Simulation summary

Within SevenNet-l3i5 (machine-learned potential), an aluminum-on-germanium substitution in ZnPdYGe₂ in I4̄m2 (1 in 10) is found to have an energy of substitution of -0.16 eV.
Within DFT (PBEsol), GaZr₃O(100) surface in Cmcm (5.2 Å film) is found to have an electron work function of 3.42 eV.
The (100) surface of InAl2As2Sb in I-4m2 (10.6 Å film) was studied in HSE03, where its calculated electronic band gap equals 1.01 eV.
Within r2SCAN+D3(BJ)+SOC, a barium-on-rubidium substitution in RbCs₃Br₄ in I4/mmm (1 in 5) (remark: doubtful) is found to have an energy of substitution of 0.87 eV.